DFT results

The Ca_Al–Ca_Al pair in wurtzite aluminum nitride in P63mc (charge +1, spin 3/2, about C1 symmetry, nucleus: Al with 4 N at 1.86 to 1.89 Å, 1.86 Å from the atom with the most spin) was studied in DD-PBE0 on HSE06 geometries (remark: the ground state is unsure; the isotropic part lacks core polarization), where its isotropic ²⁷Al hyperfine coupling a equals -9.46 MHz and its axial ²⁷Al hyperfine coupling b (A∥ = a + 2b) equals 0.32 MHz.
Within r2SCAN on HSE06 geometries, C on O's site next to Ga on Al's site in α-Al2O3 in R-3c (charge -1, spin 1/2, about C1 symmetry, nucleus: Al with 5 O at 1.85 to 2.10 Å and 1 C at 1.98 Å, 1.98 Å from the atom with the most spin) (remark: the isotropic part lacks core polarization) is found to have an isotropic ²⁷Al hyperfine coupling a of 39.2 MHz and an axial ²⁷Al hyperfine coupling b (A∥ = a + 2b) of 5.56 MHz.